Within DFT-HSE06, an Al dopant on a Hf site adjacent to a Cu interstitial defect (Al$_{\mathrm{Hf}}$–Cu$_{\mathrm{i}}$) in monoclinic hafnium(IV) oxide (P2$_1$/c) (remark: the host may rearrange around Al_Hf(+1)) is found to have a pairing energy for Fermi level at the host's own trapped hole's level (isolated defects minus complex) of 0.88 eV.

Within PBE0, a F dopant on an O site adjacent to an O vacancy defect (F$_{\mathrm{O}}$–Vac$_{\mathrm{O}}$) in baddeleyite (zirconium(IV) oxide) is found to have a pairing energy for (F$_{\mathrm{O}}$–Vac$_{\mathrm{O}}$)$^{+3}$ from F$_{\mathrm{O}}^{+1}$ + Vac$_{\mathrm{O}}^{+2}$ (isolated defects minus complex) of -0.30 eV, a pairing energy for (F$_{\mathrm{O}}$–Vac$_{\mathrm{O}}$)$^{+2}$ from F$_{\mathrm{O}}^{+1}$ + Vac$_{\mathrm{O}}^{+1}$ (isolated defects minus complex) of -0.20 eV, a pairing energy for (F$_{\mathrm{O}}$–Vac$_{\mathrm{O}}$)$^{+1}$ from F$_{\mathrm{O}}^{+1}$ + Vac$_{\mathrm{O}}^{0}$ (isolated defects minus complex) of 0.02 eV, a pairing energy for (F$_{\mathrm{O}}$–Vac$_{\mathrm{O}}$)$^{0}$ from F$_{\mathrm{O}}^{+1}$ + Vac$_{\mathrm{O}}^{-1}$ (isolated defects minus complex) of 0.30 eV and a pairing energy for (F$_{\mathrm{O}}$–Vac$_{\mathrm{O}}$)$^{-1}$ from F$_{\mathrm{O}}^{0}$ + Vac$_{\mathrm{O}}^{-1}$ (isolated defects minus complex) of 0.33 eV.